First-principles data

r2SCAN+rVV10 run on hydroxylated (101) face of α-cristobalite SiO₂ with 4.9 OH nm⁻² present as single silanols, band of the Si-O stretch of O bonded to Mo and Si (mixed with the Mo-O stretch of O bonded to Mo and Si; one mode per cell) at the reacting site after the step O-MoCl4* + NH3 → O-MoCl3(NH2)* + HCl (earlier: MoCl5 binds at O-H and loses Cl as HCl), slab model with a cell area of 1.6 nm² (remark: not checked against measurements; the product may have lower forms) finished: integrated IR absorption intensity per cell, polarised along the surface normal = 360 km/mol